Simulation summary

crystal & symmetry & case & method & remark & magnetization M [μB/atom] & experiment \\
\hline
trigonal Cr$_3$Nb$_2$TaN$_6$ & #157 & - & PBEsol & - & 0.3 & - \\
monoclinic V$_2$TaMoO$_8$ & #8 & - & AM05+U & - & 0.4 & - \\
Co6Fe4NiPt & Fmm2 & - & PBE & - & 1.7 & - \\
ordered Ge$_{0.5}$Si$_{0.5}$CrSe$_3$ & - & 2D sheet & PBE & - & 0.6 & - \\
trigonal gadolinium oxyselenide & #164 & (10$\bar{1}$1) face, 12.0 Å thick film & r2SCAN & - & 2.8 & - \\
rhombohedral CoRh & #166 & (11$\bar{2}$0) face, 9.1 Å thick film & PBE & - & 1.2 & - \\
TiRuO4 & Cmmm & (100) surface, 6.5 Å film & r2SCAN+D3(BJ) & - & 0.3 & - \\
Ni3Fe & I4/mmm & - & PBE & - & 1.2 & Fe0.25Ni0.75 (Pm-3m): saturation moment per atom 1.22 μB (single crystal, 300 K, atomically ordered, volume magnetization) \\
O1-CoO2 & P-3m1 & sheet, 2 layers & rev-vdW-DF2 & - & 0.3 & - \\
LiFe6Ge4 & R-3m & - & PW91 & - & 0.8 & - \\
orthorhombic MnVB$_2$ & #38 & (010) face, 4.5 Å thick film & LDA & doubtful & 0.4 & - \\
IrCo2Al & Immm & (010) surface, 6.1 Å film & PBE & - & 0.8 & - \\